DFT results

crystal, symmetry, theory, result
monoclinic C₁₀H₂₀N₂O₆, No. 14, r²SCAN+rVV10, mean Bader basin volume (C) 7.0 Å³; mean Bader basin volume (H) 5.9 Å³; mean Bader basin volume (O) 16.8 Å³; mean Bader basin volume (N) 10.4 Å³
Sr3Co4Si4, I-43m, DFT (r2SCAN), mean Bader basin volume (Sr) 17.5 Å³; mean Bader basin volume (Co) 15.2 Å³; mean Bader basin volume (Si) 21.0 Å³
Ho2In, P63/mmc, DFT (r2SCAN), mean Bader basin volume (Ho) 21.5 Å³; mean Bader basin volume (In) 39.3 Å³
monoclinic YTiS₃, No. 14, DFT (r2SCAN), mean Bader basin volume (Y) 14.4 Å³; mean Bader basin volume (Ti) 9.4 Å³; mean Bader basin volume (S) 23.5 Å³
hexagonal CaMg₁₄Hf, No. 187, DFT (r2SCAN), mean Bader basin volume (Ca) 16.1 Å³; mean Bader basin volume (Mg) 19.4 Å³; mean Bader basin volume (Hf) 88.0 Å³
orthorhombic FrCeCuTe₃, No. 63, r²SCAN+rVV10, mean Bader basin volume (Fr) 43.2 Å³; mean Bader basin volume (Ce) 20.8 Å³; mean Bader basin volume (Cu) 16.7 Å³; mean Bader basin volume (Te) 44.7 Å³
orthorhombic HfNiGe, No. 62, DFT (r2SCAN), mean Bader basin volume (Hf) 13.8 Å³; mean Bader basin volume (Ni) 13.5 Å³; mean Bader basin volume (Ge) 18.1 Å³
LiLuP2S6, C2/c, r²SCAN+rVV10, mean Bader basin volume (Li) 3.9 Å³; mean Bader basin volume (Lu) 13.9 Å³; mean Bader basin volume (P) 10.9 Å³; mean Bader basin volume (S) 30.8 Å³
tetragonal Fe₂RhPd, No. 123, DFT (r2SCAN), mean Bader basin volume (Fe) 10.7 Å³; mean Bader basin volume (Rh) 16.4 Å³; mean Bader basin volume (Pd) 16.9 Å³
Cs2ZnSiO4, Cmc21, DFT (r2SCAN), mean Bader basin volume (Cs) 33.3 Å³; mean Bader basin volume (Zn) 10.9 Å³; mean Bader basin volume (Si) 2.9 Å³; mean Bader basin volume (O) 16.9 Å³
rhombohedral Ag₄ZnAl₂, No. 166, DFT (r2SCAN), mean Bader basin volume (Ag) 21.6 Å³; mean Bader basin volume (Zn) 13.0 Å³; mean Bader basin volume (Al) 10.2 Å³
cubic Cu₂CoGa, No. 216, DFT (r2SCAN), mean Bader basin volume (Cu) 11.7 Å³; mean Bader basin volume (Co) 11.9 Å³; mean Bader basin volume (Ga) 12.5 Å³
tetragonal CrPd₄PtP, No. 123, DFT (r2SCAN), mean Bader basin volume (Cr) 10.6 Å³; mean Bader basin volume (Pd) 15.7 Å³; mean Bader basin volume (Pt) 19.0 Å³; mean Bader basin volume (P) 12.1 Å³
CaBiIrO6, P-31c, DFT (r2SCAN), mean Bader basin volume (Ca) 11.3 Å³; mean Bader basin volume (Bi) 17.0 Å³; mean Bader basin volume (Ir) 10.5 Å³; mean Bader basin volume (O) 13.4 Å³
tetragonal MgIn₂GeN₄, No. 121, DFT (r2SCAN), mean Bader basin volume (Mg) 5.5 Å³; mean Bader basin volume (In) 15.2 Å³; mean Bader basin volume (Ge) 9.1 Å³; mean Bader basin volume (N) 15.9 Å³
Y3CrPd12, P4/mmm, DFT (r2SCAN), mean Bader basin volume (Y) 13.1 Å³; mean Bader basin volume (Cr) 11.2 Å³; mean Bader basin volume (Pd) 17.9 Å³
hexagonal Ti₂AuN, No. 194, DFT (r2SCAN), mean Bader basin volume (Ti) 9.4 Å³; mean Bader basin volume (Au) 23.2 Å³; mean Bader basin volume (N) 11.4 Å³
LaMg11In, C2/m, DFT (r2SCAN), mean Bader basin volume (La) 30.0 Å³; mean Bader basin volume (Mg) 15.5 Å³; mean Bader basin volume (In) 66.8 Å³
orthorhombic Ti₆Co₂Ir, No. 71, DFT (r2SCAN), mean Bader basin volume (Ti) 11.9 Å³; mean Bader basin volume (Co) 18.0 Å³; mean Bader basin volume (Ir) 28.6 Å³
orthorhombic La₂MgZnS₅, No. 36, DFT (r2SCAN), mean Bader basin volume (La) 20.5 Å³; mean Bader basin volume (Mg) 5.8 Å³; mean Bader basin volume (Zn) 12.2 Å³; mean Bader basin volume (S) 26.9 Å³
orthorhombic Sc₅Pd₆Cu, No. 71, DFT (r2SCAN), mean Bader basin volume (Sc) 10.5 Å³; mean Bader basin volume (Pd) 22.8 Å³; mean Bader basin volume (Cu) 15.0 Å³
orthorhombic SrCu₂Zn, No. 59, DFT (r2SCAN), mean Bader basin volume (Sr) 21.6 Å³; mean Bader basin volume (Cu) 19.9 Å³; mean Bader basin volume (Zn) 20.9 Å³
triclinic C₈H₈Ag₂CoN₆O₁₁, No. 2, r²SCAN+rVV10, mean Bader basin volume (Ag) 22.1 Å³; mean Bader basin volume (Co) 9.2 Å³; mean Bader basin volume (C) 6.3 Å³; mean Bader basin volume (O) 16.1 Å³; mean Bader basin volume (N) 11.2 Å³; mean Bader basin volume (H) 1.5 Å³
SrPt2, Fd-3m, DFT (r2SCAN), mean Bader basin volume (Sr) 16.6 Å³; mean Bader basin volume (Pt) 21.6 Å³
orthorhombic Nb₆WMo₅, No. 71, DFT (r2SCAN), mean Bader basin volume (Nb) 14.9 Å³; mean Bader basin volume (W) 19.9 Å³; mean Bader basin volume (Mo) 18.2 Å³
La2Rh3PdSi4, P-4m2, DFT (r2SCAN), mean Bader basin volume (La) 20.0 Å³; mean Bader basin volume (Rh) 20.3 Å³; mean Bader basin volume (Pd) 19.0 Å³; mean Bader basin volume (Si) 14.4 Å³
monoclinic Mo₂NiPt₈, No. 12, DFT (r2SCAN), mean Bader basin volume (Mo) 12.2 Å³; mean Bader basin volume (Ni) 10.4 Å³; mean Bader basin volume (Pt) 16.2 Å³
orthorhombic Y₂SnBi, No. 63, r²SCAN+rVV10, mean Bader basin volume (Y) 17.7 Å³; mean Bader basin volume (Sn) 37.5 Å³; mean Bader basin volume (Bi) 44.0 Å³
tetragonal Ta₄CoP, No. 97, DFT (r2SCAN), mean Bader basin volume (Ta) 15.5 Å³; mean Bader basin volume (Co) 13.7 Å³; mean Bader basin volume (P) 16.4 Å³
orthorhombic BiPO₄, No. 31, DFT (r2SCAN), mean Bader basin volume (Bi) 17.8 Å³; mean Bader basin volume (P) 2.8 Å³; mean Bader basin volume (O) 15.1 Å³
YRuPd2Ga4, R-3m, DFT (r2SCAN), mean Bader basin volume (Y) 16.8 Å³; mean Bader basin volume (Ru) 16.6 Å³; mean Bader basin volume (Pd) 19.5 Å³; mean Bader basin volume (Ga) 15.4 Å³
triclinic C₁₂H₁₂N₂O₁₆Yb₂, No. 2, r²SCAN+rVV10, mean Bader basin volume (N) 10.5 Å³; mean Bader basin volume (H) 4.6 Å³; mean Bader basin volume (Yb) 11.8 Å³; mean Bader basin volume (C) 5.9 Å³; mean Bader basin volume (O) 15.6 Å³